M05-2X predicts that LiAlO2 [P63/mmc] has a computed smallest direct gap of 8.611 eV.
HSE06 hybrid DFT gives LaAuTe2 [Pc, monoclinic] a computed smallest direct gap of 2.256 eV.